Formula  Space group  System  Theory  Remark  Result
interstitial oxygen near the interface between amorphous ZrO₂ and the underlying amorphous SiO₂  -  0.6 Å into the amorphous ZrO2 from interface 1, bonded to 2 O at charge +2, bonded to 2 Si + 1 Zr at charge -2, Fermi level at the VBM of amorphous ZrO2, against O2 molecules  HISS  one site in one model; includes a wider rearrangement of the stack; the defect moves or rebonds away from this site; not converged with the cell's size; an unsure charge correction; its depth differs with its charge; not checked against measurements  formation energy of the -2 charge state 5.15 eV
adsorbed SiF₃N(CH₃)₂ splitting into adsorbed N(CH₃)₂ and SiF₃ on tetragonal MoSi₂(110) with Mo/Si termination  -  -  rev-vdW-DF2  not checked against measurements  ΔE of reaction with adsorbates at infinite separation -0.51 eV
ZrHfO₄  P-1  Sc_Hf, an ordered alloy  DFT-HSE06  this charge state isn't settled  Sc–O nearest-neighbour bond length for charge +3 2.04 Å; distance of the Sc atom from the lattice site, charge +3 0.33 Å; Sc–O nearest-neighbour bond length for charge +2 2.05 Å; distance of the Sc atom from the lattice site, charge +2 0.34 Å
monoclinic HfO2  P21/c  Mg on Hf's site next to interstitial H, net spin 1 μB at charge 0 and 0 μB at charge -1  DD-r2SCAN + one-dimensional multiphonon theory with HSE06 coupling  one charge is never the lowest (negative U); the host also self-traps holes; from an extrapolated curve; near or past the s-wave limit, so it only shows fast capture; such values missed their lab check badly, and real capture can be far faster  σp(T = 300 K) for direct multiphonon capture of a hole at a defect of charge -1 6.2e-13 cm²
gaseous SiHCl2I  -  name: dichloroiodosilane  binary-encounter-Bethe (BEB) theory on Hartree-Fock orbitals with an ωB97M-V threshold  this method missed its lab check  maximum total electron-impact ionization cross section 14.2 Å²
hydroxylated α-Al2O3(0001), with 15.3 bridging OH per nm²  -  N atom (in C2H7NSi; bonded to 2 C and Si; accepting an H bond from O) of the adsorbed product of the step O-H* + O-SiH(NMe2)2* → (O)2SiH(NMe2)* + HNMe2 (earlier: SiH(NMe2)3 binds at O-H and loses NMe2 as HNMe2), coverage 0.73 per nm²  PBEsol ΔSCF on r2SCAN+rVV10 geometries  its lab check passed, but had no case like this; the product may have lower forms  N 1s binding energy (referenced to the vacuum level of the adsorbate-free surface, calibrated to one measured line) 402.62 eV
GaN/SiO₂ heterostructure formed on the polar surfaces of GaN  -  O atom (bonded to 1 Si at 1.54 Å and 1 Ga at 1.85 Å with an angle of 155°; 2.6 Å from the defect's centre; 1.0 Å into the amorphous SiO2 from the interface at the Ga face (0001) of GaN) at an O vacancy (charge +2; 0.7 Å into the amorphous SiO2 from the interface at the Ga face (0001) of GaN) in a stack  r2SCAN ΔSCF on HSE06 geometries  atoms' shifts narrowly missed their lab check; one small model of the interface  O 1s XPS peak shift toward higher binding energy from the average position inside the amorphous SiO₂ before the defect is introduced 0.86 eV
an extra Rh atom in phosphosilicate glass with one P to eight Si  -  charge -1, mean over cells' lowest sites  DFT-r2SCAN  this method missed its lab check; the glass is a bond-switching model  nearest-neighbor distance of Rh 2.04 Å
beta-Ga₂O₃  -  Mg_Ga-Mg_Ga associate, charge 0, spin 1, on the Ga site with 4 O at a mean 1.84 Å and the Ga site with 6 O at a mean 2.00 Å, about C1 symmetry, nucleus: Ga with 4 O at 1.81 to 1.90 Å, 4.82 Å from the atom with the most spin  PBEsol on HSE06 geometries  the isotropic part lacks core polarization  ⁶⁹Ga isotropic hyperfine coupling -27.7 MHz; axial hyperfine coupling constant b of ⁶⁹Ga (with A∥ = a + 2b) 0.58 MHz
diamond (C)  -  O_C-V_C associate, net spin 0 μB at charge +2 and 1 μB at charge +1  HISS  may be a broken-symmetry spin state; this method missed its lab check  transition level ε(2+/+) measured from the VBM 0.16 eV; transition level ε(2+/+) measured down from the CBM 5.86 eV
complexation equilibrium [Cu(H₂O)₆]²⁺ + C₄H₅NO₄²⁻ ⇌ [Cu(C₄H₅NO₄)(H₂O)₂] + 4 H₂O in water  -  ligand, in any protonation state: L-aspartate  ωB97M-V/SMD//B3LYP-D4 with no outer waters  this method missed its lab check; the method's mean absolute error on like measurements is 9.3 log units  log K for binding at 25 °C 21.5; standard Gibbs free energy of reaction at 25 °C -123.0 kJ mol⁻¹
•Ga≡As3 defect near the Al₂O₃/In₀.₅Ga₀.₅As(110) interface  -  1.2 Å into the In0.5Ga0.5As from interface 1, the upper (110) face of In0.5Ga0.5As against Al2O3, total charge 0, reaction: Ga-H + H2O → Ga-OH + H2  r2SCAN+rVV10  one path at one site in one model; not checked against measurements  ETS − EIS 0.82 eV
O_i in a-Ga-Zn-O (Ga:Zn = 1:1)  -  -  DFT-HSE06  a learned potential made the glass; not checked against measurements, and a related check on crystals missed  standard deviation over sites of the Fermi level at which charge states 0 and -2 have equal formation energy 0.20 eV; RMS deviation of E(0/-2) − EV from its site average 0.21 eV
amorphous indium-gallium oxide (1:5 In:Ga)  -  O atom (bonded to 1 In and 2 Ga at 1.84 to 2.13 Å), defect-free, quenched sample 5  r2SCAN with semicore states  such values missed their lab check; a learned potential made the glass  C_Q(¹⁷O) 5.58 MHz
MgO  Fm-3m  substitutional vanadium impurity at the Mg site, charge +2, spin 1/2, about D4h symmetry, nucleus: V with 6 O at 1.90 to 1.99 Å, part of the defect and with the most spin  DFT-HSE06  transition-metal guests' couplings missed their lab check; the orbital term is left out, and may be large  ⁵¹V isotropic HFCC -124 MHz; ⁵¹V anisotropic hyperfine coupling constant b (A∥ = A_iso + 2b) -111 MHz
diffusion of Ru along the fcc Rh Σ5 (310)[001] symmetric tilt GB  -  -  DFT-PBEsol  the same calculation in r2SCAN missed its lab check; not relaxed in its magnetic state  E_segr vs the solute in its ground-state site in bulk Rh (<0 = bound) -0.09 eV
amorphous indium-zinc oxide (5:1 In:Zn)  -  O atom (bonded to 2 In and 1 Zn at 2.07 to 2.10 Å), defect-free, quenched sample 3  r2SCAN with semicore states  such values missed their lab check; a learned potential made the glass  C_Q(¹⁷O) -4.11 MHz
gas-phase ion-pair formation e⁻ + MnCp(CO)2(OH2) → MnCp(CO)2⁻ + H2O⁺ + e⁻  -  -  r2SCAN-D4//ωB97X-D3(BJ)  not checked against measurements; the double hybrid and the other functionals disagree  thermochemical threshold Eth(0 K) 11.46 eV
ZnTe (F-43m) with Al on 3.12% of the Zn sites (5.6×10²⁰ cm⁻³)  -  periodic array of neutral dopants, at the undoped r2SCAN+rVV10 lattice, no spin-orbit coupling  TASK on r2SCAN geometries  the same calculation in HSE06 missed its lab check  ΔEBM (pristine host, rigid-band model, equal electron density) 0.527 eV; optical mass m_opt of the unperturbed host bands filled to the same electron concentration 0.271 m₀; unscreened plasma energy of the undoped host in the rigid-band approximation at the same electron concentration 1.68 eV
amorphous indium-gallium oxide (1:2 In:Ga)  -  O atom (bonded to 2 In and 2 Ga; 2.76 Å from the defect) at an O vacancy (charge 0; the missing O was bonded to 3 Ga; nearest metals Ga at 1.6 Å, Ga at 2.0 Å, Ga at 2.1 Å, In at 3.3 Å and Ga at 3.4 Å)  HSE06 on r2SCAN geometries  such values missed their lab check; a learned potential made the glass; includes a lasting rearrangement of the glass  C_Q(¹⁷O) 2.05 MHz
one Nb adatom at the A step of Cu(111), the step with a square microfacet  -  -  DFT-PBEsol  the same calculation in r2SCAN+rVV10 missed its lab check on metal adatoms; the adatom is metastable, as it's lower once it enters or rearranges the surface  Ead at the lower side of the step edge (isolated-atom reference, negative = stable) -5.271 eV
H_i in a-Sn-Zn-O (Sn:Zn = 1:1)  -  charge -1, as a hydroxyl whose O is bonded to Zn at 1.90 Å, Sn at 2.10 Å, with the next O 2.0 Å from H  DFT-r2SCAN  a learned potential made the glass; this method's wavenumbers just missed their lab check  harmonic O-H stretching frequency 3615 cm⁻¹; O–H bond distance 0.971 Å; net atomic charge of H from Bader analysis 0.61 e
GaP  F-43m  Mg substituting for Ga at the Ga core of a 30° Shockley partial, Burgers vector 1/6⟨112⟩, line along ⟨110⟩, glide plane (111), core structure: glide set, with its core atoms paired along the line, one defect per 15.4 Å of line  HSE06 on r2SCAN geometries  the same calculation in r2SCAN missed its lab check in Si; includes the potential of a charged line, which depends on the cell  defect–dislocation binding energy at EF = EV + 0.71 eV, positive for attraction 0.89 eV; defect–dislocation binding energy at EF = EV + 1.96 eV, positive for attraction 0.23 eV
O diffusion along the coincidence interface of W(001) with TiN(001)  -  matched at 8:9 surface cells, rotated by 45°, TiN strained by -0.2% and -0.2%  RPBE  the same calculation in r2SCAN missed its lab check; an idealized interface  Q ∥ [010] (incl. any defect formation) 1.58 eV; Q ∥ [-100] (incl. any defect formation) 1.58 eV; activation energy in the easiest direction minus the bulk value 1.37 eV; activation enthalpy of s·δ·Dgb relative to volume diffusion, lowest-energy direction -2.27 eV